When Sc2GeTe4 (space group R-3m) is calculated with r²SCANh, the formation energy is -1.00 eV per atom.

We ran r2SCAN on Ag3Pt (space group Pm-3m) and found that its formation energy is -0.02 eV per atom.

We ran r²SCAN+rVV10 on Ca3Te2S (space group C2/c) and found that its formation energy is -2.06 eV per atom.

When SnHgAg2Te4 (space group I-4) is calculated with r²SCAN+rVV10, the formation energy is -0.14 eV per atom.

We ran r2SCAN on ScCuSrSe3 (space group Cmcm) and found that its formation energy is -1.69 eV per atom.

When Cd3BeTe4 (space group I-42m) is calculated with HSEsol, the formation energy is -0.51 eV per atom.

We ran r2SCAN on Sc2HfO5 (space group Cmc21) and found that its formation energy is -3.84 eV per atom.

When Al6Fe5 (space group I4/mmm) is calculated with r²SCAN+rVV10, the formation energy is -0.19 eV per atom.

As measured, BiPO4 (P21/c) has a formation enthalpy of -1173 kJ/mol (monoclinic). When monazite-type BiPO4 is calculated with r²SCAN+rVV10, the formation energy is -2.15 eV per atom.

We ran r2SCAN on CuIn3Sb2Te2 (space group P-4m2) and found that its formation energy is -0.30 eV per atom.

When NiTi2Si2 (space group C2/m) is calculated with r2SCAN, the formation energy is -0.81 eV per atom.

We ran HSE06 on InHf2N (space group P63/mmc) and found that its formation energy is -1.08 eV per atom.